First-principles data

Crystal, Symmetry, System, Theory, "Nearest-neighbour distance d_NN of O (neighbour: Ge), charge 0 [Å]", "Nearest-neighbour distance d_NN of O (neighbour: Ge), charge -2 [Å]"
ordered GeSe0.75S0.25, "P-1, #2", "O interstitial defect, ordered alloy", r2SCAN+rVV10, 1.75, 1.93